Simulation summary

Crystal; Space group; Case; Method; Remark; Spring constant for stretching between sulfur and the closest silicon atom [eV/Å²]; Radial force constant k_r between S and each of the 2nd to 4th closest neighbouring Si atoms [eV/Å²]
zinc-blende Ge0.5Si0.5; F-43m; sulfur-for-germanium substitution (S_Ge), ordered structure, neutral charge state; r2SCAN; "rough, as its electronic state depends on the k-points; rough, as a distortion around the defect is nearly unstable; sensitive to a small gap between the defect's levels"; 2.3; -0.1